DFT results

## a-SiO2 with a free-OH surface coverage of 1.4 groups/nm², etch step (*O)SiF3 + HF(g) → *OH + SiF4(g) (HF breaking the last Si-O back bond, with a neighbouring group of the surface as the proton's relay; once the site has reacted with 2 HF), Si site with initial Si-F bond lengths of 1.56, 1.57 and 1.58 Å and Si-O of 1.59 Å, cleavage of the 1.59 Å bond, 1.45 nm² surface cell
HSE06-D3(BJ)//r2SCAN+rVV10 with a CCSD(T) cluster correction results
remark: not checked against measurements; one patch of a glass that a learned potential made; one site of one small amorphous model; the surface is metastable, as it has a lower form
adsorption energy E_ads before reaction (negative = exothermic): -0.40 eV
reaction energy from separated reactants to separated products: 0.06 eV
E(adsorbed products) − E(separated reactants): -0.23 eV
desorption energy of the gas-phase product: 0.29 eV

## hydrogen-terminated Si(001)-2×1 surface with SB steps in the rebonded configuration, reaction GeH2(g) + H* → GeH3* (insertion in a surface bond) at a surface Si atom that is rebonded to a step, periodic surface cell, 4.73 nm²
rev-vdW-DF2//r2SCAN+rVV10 results
remark: not checked against measurements
E_ads before reaction (negative = bound): -0.97 eV
E_rxn (product vs. separated reactants): -1.99 eV

## Si0.5Ge0.5(100)-2×1 with one H saturating the dangling bond of each dimer atom, etch step (*Ge)(*GeH)(*Si)Si(OH) + H2O(g) → (*Ge)(*GeH)Si(OH)2 + *SiH (H2O breaking the Si-Si back bond), silicon atom with starting bonds of 1.66 Å to oxygen, 2.36 Å to silicon and 2.40 and 2.47 Å to germanium, losing the 2.36 Å bond, 1.22 nm² simulation cell
HSE06-D3(BJ)//r2SCAN+rVV10 results
remark: not checked against measurements; one random arrangement of the alloy
adsorption energy E_ads before reaction (negative = exothermic): -0.49 eV
energy of reaction (infinitely separated reactants to product): -0.34 eV
reaction energy E_rxn of product formation at the best site located, referenced to infinitely separated reactants: -0.38 eV

## otherwise H-covered Ge(110), reaction AsH2C(CH3)3(g) → AsHC(CH3)3* + H* (dissociative adsorption) at two bonded surface atoms (bare Ge and bare Ge), 1.36 nm² cell
HSE06-D3(BJ)//r2SCAN+rVV10 with a ωB97M-V cluster correction results
remark: not checked against measurements
E_ads before reaction (negative = bound): -1.19 eV
E_rxn (product vs. separated reactants): -1.72 eV